Simulation summary

[r2SCAN meta-GGA] rhombohedral Sc2Ru3Co in R-3m, Fe substitutional on Co (Fe_Co), site fraction 1/4: DOS near E_F (about ±0.4 eV) = 0.849 states/eV per atom, spin polarization P close to the Fermi level = -16.58 %, net μ_spin per cell = 5.177 μB, max. atomic spin moment m_s = 2.730 μB
[HSEsol] Ca3SbBr3 in Pm-3m: 50th-percentile optical transition energy = 6.193 eV